First-principles data

Formula  Space group  System  Method  Incompressibility [GPa]
CeNiBN  P4/nmm  -  r2SCAN  165
RbBiF$_4$  P4/mmm  -  r2SCAN  62
CeB2C2  P4/mbm  -  PBE  161
Ba$_2$P$_2$Se$_6$  P2$_1$/c  -  r²SCAN+rVV10  29
Sc$_2$Al  P6$_3$/mmc  -  r2SCAN  74
LiTaPt$_2$  C2/m  -  r2SCAN  111
Na$_2$H(BH$_4$)  Pc  -  r2SCAN  13
LaNi$_2$Sn$_2$  P2$_1$/m  ISPIN = 1  r2SCAN  101